Computed values

[DFT-PBE] Cu3TeS3Cl (R3m), -2.4% biaxial strain in the (10-10) plane: theoretical VBM–CBM gap = 0.7 eV
[GW (G0W0 from PBE)] rutile (TiO2), +1% uniaxial deformation along [100]: theoretical VBM–CBM gap = 3.2 eV; vs lab value: unstrained TiO2 (rutile, P42/mnm): band gap 3.0 eV (direct)